DD-PBE0 on r²SCAN geometries gives interstitial Cu in OH-containing a-SiO2 at one OH group per six Si (charge q = 0, average of all cells) (remark: not checked against measurements; the glass is a bond-switching model; a lower path may be missing) a migration barrier over 10 Å from the lowest-energy site of 1.95 eV.